Computed values

Within r2SCAN meta-GGA, the (110) surface of Rh2CoSe6 (space group C2/m) (14.3 Å film) is found to have a DOS near E_F (about ±0.2 eV) of 0.413 states/eV per atom. Within SOGGA, the (001) surface of WSc (space group P4/nmm, #129) (15.0 Å film) is found to have a DOS near E_F (about ±0.2 eV) of 0.806 states/eV per atom. Within SG4, a (0001) film of CaY3 (about 11 Å thick ({0001} on the underlying hexagonal axes)) is found to have a DOS near E_F (about ±0.2 eV) of 2.614 states/eV per atom. The (11-20) surface of Mo2VC2 (space group R-3m, #166) (8.9 Å film) was studied in DFT-LDA, where its DOS near E_F (about ±0.2 eV) equals 0.688 states/eV per atom. Within DFT (PBEsol), Cu4Pd5W (space group P4/mmm, #123) is found to have a DOS near E_F (about ±0.2 eV) of 0.641 states/eV per atom. The (010) surface of TiMoTaC3 (space group C2/m) (9.3 Å film) was studied in r2SCAN meta-GGA, where its DOS near E_F (about ±0.2 eV) equals 0.459 states/eV per atom. Within DFT (PBEsol), the (100) surface of Al2CoTeO8 (space group Cmmm, #65) (9.2 Å film) is found to have a DOS near E_F (about ±0.2 eV) of 0.405 states/eV per atom, a spin polarization near the Fermi level of -6.63 % and a largest local spin magnetic moment μ_spin of 1.241 μB. A (101) film of LaPd4In2 (about 9 Å thick (on the ordered crystal's own axes), with Cd for the outermost In) was studied in N12, where its DOS near E_F (about ±0.2 eV) equals 0.558 states/eV per atom.